Formula, Space group, Case, Theory, Remark, Result
monoclinic ZrO2, P21/c, "Pd on Zr's site, charge +1, spin 1/2, about C1 symmetry, nucleus: Zr with 7 O at 2.05 to 2.36 Å, 2.36 Å from the atom with the most spin", DD-PBE0 on HSE06 geometries, "not checked against measurements; a lower, rearranged state exists", CQ(⁹¹Zr) -42.7 MHz
an extra He atom in amorphous Ru50Ta50, -, "in one cell, at the most stable site, with nearby atoms Ta 1.89, Ta 2.22, Ru 2.37 Å away, without zero-point energy", PBEsol on rescaled r2SCAN geometries, not checked against measurements; a learned potential made the glass, "dissolution energy at the most stable site per atom, from He gas 2.77 eV"
gaseous Zr(MeCp)2, -, name: bis(methylcyclopentadienyl)zirconium, binary-encounter-Bethe (BEB) theory on G0W0 levels//ωB97X-D3(BJ), not checked against measurements, maximum total EI cross section 38.2 Å²; electron energy E_max at peak ionization cross section 66 eV
vitreous TiSi2O6, -, "one CO molecule, at one cell's bottleneck, in a ring of 3 Ti, 4 Si and 7 O atoms, centred 2.13 Å from the nearest atom of the undisturbed glass, closest contact C to O 2.46 Å", rev-vdW-DF2 on r2SCAN+rVV10 geometries, not checked against measurements; a learned potential made the glass, "permeation barrier (highest point on the lowest-barrier path through the glass, relative to the free gas) 1.27 eV"
thermal atomic layer deposition of NiSi on the Ni/Si-terminated NiSi(010) surface (axes b < a < c) using Ni(allyl)Cp followed by SiH2I2, -, "doses: 10 Pa for 2 s then 100 Pa for 10 s, with 5 s purges", a mean-field microkinetic model on RPBE//rev-vdW-DF2 (worse than guessing on published processes), "this model missed its lab check; growth from the precursor alone may be false; the precursor already loosens a ligand as it lands; the model has no sink for the precursor's carbon, so any that stays limits growth; some by-products' volatility is assumed; saturation is unsure, as dense layers rebuild the surface; unlimited, CVD-like growth from an endless supply of gas, with solid C favoured", net areal density of Ni atoms added per cycle at 400 °C 8.0 atoms/nm²; net areal density of Si atoms added per cycle at 400 °C 7.9 atoms/nm²
a shorted capacitor of polar (Pca21) Hf0.5Zr0.5O2 (111) between Rh(111) electrodes, -, "6 cation planes thick, ordered alloy, fcc Rh strained to fit the film, abrupt single-domain model, polarization counted from cubic fluorite, with 1/2 N added for each outermost cation at its top interface, at the top electrode", PBEsol on r2SCAN+rVV10 geometries, the same calculation in r2SCAN+rVV10 missed its lab check; includes any change in the interface's bonding, electron barrier with polarization pointing away from the electrode minus that with it pointing toward the electrode 0.32 eV
gas-phase dissociative ionization e⁻ + ScCp2Br → ScCpBr⁺ + Cp + 2 e⁻, -, -, ωB97M-V//ωB97X-D3(BJ), not checked against measurements, thermochemical reaction threshold ΔE(0 K) 10.24 eV
amorphous GaZnO_x (Ga/Zn = 1/2), -, "O atom (neighbours Ga at 1.82 Å (which has 4 O), Zn at 1.92 Å (4 O), Zn at 1.94 Å (4 O)), defect-free, quenched sample 3, 1 eV broadening, energy scale calibrated to ZnO's measured peak", LAK with a full core hole on r2SCAN geometries, not checked against measurements; a learned potential made the glass, O K-edge absorption intensity at the top of peak 1 of 2 (as a cross section) 1.03 Mb; O K-edge absorption cross section at the 2nd of 2 peaks 0.37 Mb
Ge(111) with each topmost Ge atom capped by a single H, -, "band of the rock of CH3 bonded to Si (mixed with the antisymmetric Si-C stretch of CH3 bonded to Si; the 2nd highest in wavenumber of 3 such; 2 modes per cell) at the reacting site after the step Ge-H* + SiMe3(NMe2) → Ge-SiMe3* + HNMe2, 1.2 nm² cell", rev-vdW-DF2, not checked against measurements; the product may have lower forms, infrared intensity per cell for polarization perpendicular to the surface 0.0 km/mol
In interstitial near the amorphous HfO2/amorphous InGaZn4O7 interface, -, "0.4 Å into the amorphous HfO2 from interface 1, bonded to 4 O at charge +3, bonded to 3 O at charge +1", hybrid DFT (HSE06), one site in one model; the defect moves or rebonds away from this site; this method missed its lab check, "isotropic part of the 115In hyperfine tensor at the atom with the largest spin, charge state +2 6436.9 MHz"
the second transition state in the aqueous cleavage of the Si-O bond of Si(OH)3-OB(OH)2 (a cluster model of borosilicate glass) by HO2⁻ (keeping its O-O bond), -, "3 further explicit waters, etchant at 1 mol/L, associative path; at this point: Si-O breaks and H transfer", B3LYP-D4/C-PCM, -, r(Si–O_leaving) 2.498 Å; magnitude of the imaginary wavenumber 55 cm⁻¹
amorphous-phase Ga2O3, -, "O atom (neighbours Ga at 1.85 Å (which has 4 O), Ga at 1.91 Å (5 O), Ga at 1.96 Å (5 O); 2.31 Å from the defect) at an O vacancy (charge +2; the missing O was bonded to 4 Ga; nearest metals Ga at 2.1 Å, Ga at 2.2 Å, Ga at 2.3 Å, Ga at 2.5 Å and Ga at 3.4 Å)", r2SCAN with half a core hole, such values missed their lab check; a learned potential made the glass, "shift in the O K-edge absorption threshold with respect to the same atom without the defect 0.33 eV; O K-edge XANES centroid shift (same atom, with defect minus without) -0.08 eV"
GaN, P63mc, "recoiling N atom, wurtzite structure, bonded to 4 Ga, 192-atom cell at 0 K, kicked along [0.19 0.81 -1 0.17], 14° from pointing at a bonded neighbour, on a line that passes 0.5 Å from the Ga atom 1.9 Å ahead", r2SCAN molecular dynamics, not checked against measurements, threshold displacement energy for any permanent damage 19.7 eV
Ta4N5, I4/m, "dissolved Ir, rich limits set by the pure elements or spontaneous vacancies, ignoring other compounds", DFT (r2SCAN), not checked against measurements, "equilibrium Ea for interstitial diffusion from the ground-state site, Ta-rich 6.79 eV; equilibrium Ea for interstitial diffusion from the ground-state site, N-rich 5.28 eV"
bare (110)-oriented Mo, -, "band of the up-and-down vibration of H bonded to three Mo (mixed with the in-plane vibration of H bonded to three Mo; one mode per cell) at the reacting site before the step Br* + H* → HBr (earlier: HBr dissociates at a bond to H), 1.1 nm² cell", rev-vdW-DF2, not checked against measurements, infrared intensity per cell for polarization perpendicular to the surface 0.4 km/mol
platinum, "Fm-3m, #225", "A-type step on the (111) surface, unreconstructed, one layer high, from the vicinal (335) surface with terraces 8.8 Å wide, for the Pt atom with 10 neighbours within 3.32 Å", DFT-PBEsol, -, z − z_bulk (z along the outward normal of the vicinal surface) 0.17 Å; average relative bond-length change Δd/d_bulk 0.7 %; centre of the occupied d band (εd − EF) -2.83 eV
hexagonal lanthanum oxide, "P-3m1, #164", "complex formed by aluminum replacing lanthanum and germanium replacing lanthanum (Al_La–Ge_La), charge -3, at a 4-fold site of O, C1 symmetry, local vibrational mode: the 3rd highest of 4", DFT (r2SCAN), "its lab check passed, but had no case like this", wave number within the harmonic approximation 665 cm⁻¹
disilicon dinitride oxide, "Cmc21, #36", "bismuth replacing silicon (Bi_Si), net spin 1 μB at charge 0 and 0 μB at charge -1", hybrid DFT (HSE06), such energies were too low in their lab check, "Eem^vert (e⁻ capture, initial q = 0) 2.98 eV; E_abs for electron photoemission to the conduction band from q = -1 (vertical) 5.18 eV; vertical emission energy for recombination of a valence band hole with the defect in charge state -1 1.42 eV; vertical optical ionization energy, hole to the valence band, initial charge state 0 3.62 eV"
Al(111) (clean surface), -, "ordered monolayer of the phosphonic acid C18H39O3P (R-PO(OH)2 → RPO3* + H2, R = octadecyl), 3.63 molecules per nm², 1 per cell", r2SCAN+rVV10 on rev-vdW-DF2 geometries, not checked against measurements, bare-substrate work function 4.17 eV
niobium nitride, "Fm-3m, #225", "under a constant hydrostatic pressure of 8 GPa, in shear on (110) along [1-10], other stresses relaxed, stress and strain counted from the hydrostatic state", DFT (r2SCAN), "in r2SCAN the structure is unstable, or nearly so, even before it's strained", separation of the niobium–nitrogen neighbours most extended by the load when sheared to 17.5% strain 2.445 Å; separation of the niobium–nitrogen neighbours most extended by the load when sheared to 19.2% strain 2.475 Å; separation of the niobium–nitrogen neighbours most extended by the load when sheared to 21% strain 2.511 Å
Ge(SiH3)(OH)2-SiH3 SiGe cluster at the second transition state of aqueous HO2⁻ oxidation of its Ge-Si bond, -, "2 further explicit waters, etchant at 1 mol/L, multistep oxidation; at this point: Ge-Si breaks", B3LYP-D4/C-PCM, -, r(Ge–Si_leaving) 2.897 Å; magnitude of the imaginary wavenumber 41 cm⁻¹
"Si0.5Ge0.5(100)-(2×1), with one Cl on each dimer atom", -, "C atom (bonded to H and 2 C; one of 5 alike) of intact adsorbed aniline, coverage 0.82 per nm²", r2SCAN ΔSCF on r2SCAN+rVV10 geometries, one random arrangement of the alloy, "C 1s binding energy (referenced to the vacuum level of the adsorbate-free surface, calibrated to one measured line) 290.33 eV"
Ir(acac)3 adsorbed on Ir(100), -, acac: acetylacetonate, rev-vdW-DF2, this method missed its lab check, "E_ads (negative if bound) -3.12 eV; formation energy referenced to solid Ir and gas-phase CH4, H2O and H2 14.17 eV"
w-aluminum nitride, -, "cobalt replacing aluminum (Co_Al), charge +1, 5 unpaired electrons, no free-carrier scattering, averaged over directions", PBEsol (partly with r2SCAN force constants) + T-matrix and Boltzmann transport, the same calculation in r2SCAN missed its lab check on dopants that give free carriers; the defect's scattering is probably a little low; leaves out scattering by the defect's spin or reorientation, lattice thermal conductivity at 300 K for a defect concentration of 1 × 10¹⁷ cm⁻³ 312 W m⁻¹ K⁻¹; 300 K lattice thermal conductivity at a defect density of 1E18 cm-3 308 W m⁻¹ K⁻¹; phonon thermal conductivity at 300 K and a defect density of 1 × 10¹⁹ cm⁻³ 276 W m⁻¹ K⁻¹; κ_latt(300 K) at a defect concentration of 1×10²⁰ cm⁻³ 168 W m⁻¹ K⁻¹; lattice thermal conductivity at 300 K for a defect concentration of 1 × 10²¹ cm⁻³ 65.3 W m⁻¹ K⁻¹
bulk crystalline SrF2, Fm-3m, etch reaction SrF2(s) + PMe3(g) → SrF2(PMe3)(g), RPBE//r2SCAN+rVV10, only r2SCAN+rVV10 has a lab check's verdict, ΔE_rxn per atom removed (overall reaction) 2.77 eV
α-cristobalite SiO2(101) with 4.9 single silanols per nm², -, "reaction O-H* + SiMe(NMe2)3 → O-SiMe(NMe2)2* + HNMe2 (first ligand exchange), 1.63 nm² cell", r2SCAN+rVV10, -, "reaction-induced change in the cell's outward surface dipole, with any gaseous byproduct removed, relative to the surface before the step 0.29 e Å"
Sb_6 cluster on the clean GaAs(110) surface, -, unreacted with the surface, DFT-PBEsol, the same calculation in r2SCAN+rVV10 missed its lab check, E(heaped or upright) − E(flat-lying) -0.45 eV
"O vacancy–N complex in the interface region of SiO2 on Si(001), model no. 3", -, 5.6 Å into the amorphous SiO2 from interface 1, DFT (r2SCAN), one site in one model; not checked against measurements, "Eb vs. free N atom (EF = EV of Si, positive if bound) 6.05 eV; binding energy relative to an isolated N atom with the Fermi level at Si midgap (positive = bound) 6.43 eV; dissociation energy to release a free N atom with the Fermi level at the CBM of Si (positive if bound) 6.81 eV"
adsorbate-free Ti (0001) facet, -, "surface Ti atom (bonded to 9 Ti, and to 2 C and 2 O of the adsorbate; 0.3 Å above the adsorbate-free surface's top heavy atom) beside reacted Mo(CO)6 (split into C4MoO4 (on Ti), C (on Ti), O (on Ti) and CO (on Ti)), coverage 0.84 per nm²", r2SCAN+rVV10, other products may be lower, shortest Ti–Ti bond length 2.75 Å; length of the longest titanium–titanium bond 3.23 Å; min. Ti-C bond length (C in adsorbate) 2.04 Å; length of the longest titanium–carbon bond to the adsorbed species 2.05 Å; min. Ti-O bond length (O in adsorbate) 2.06 Å; length of the longest titanium–oxygen bond to the adsorbed species 2.12 Å
H2O2 adsorbate on Si(111) with a complete Si–Cl termination layer, -, "coverage 0.87 per nm², intact", HSE06-D3//r2SCAN+rVV10, "not checked against measurements; at best metastable, as a reacted form is lower in r2SCAN+rVV10", adsorption energy E_ads (negative = exothermic) -0.16 eV
the reaction Si2H6* + I* → SiH3SiH2* + HI* on Si-terminated Mo3Si(110) precovered with 5.9 I per nm², -, 1.35 nm² cell, harmonic transition-state theory on RPBE//rev-vdW-DF2, "it may split as it lands; the barrier may be too high, as the path starts above the reactants' lowest state; the layer rearranges into a higher form than its reference, and a lower one may exist", "log10 of the forward rate constant in s⁻¹ at 200 °C, per site at unit coverages -9.6; log10 of the forward rate constant in s⁻¹ at 300 °C, per site at unit coverages -6.0; log10 of the forward rate constant in s⁻¹ at 400 °C, per site at unit coverages -3.5"
"tetragonal (P42/nmc) phase of ZrO2 doped with Pr on 18.8% of cation sites, with 4.69% of the O sites vacant for charge compensation", -, "stress-free, one quasi-random Zr26Pr6O61 cell", DFT (r2SCAN), "not checked against measurements; the tetragonal cell is distorted, and is tetragonal only on average; nearer to cubic than to tetragonal; 4f levels left out", calculated Eg (counting any defect levels) 4.1 eV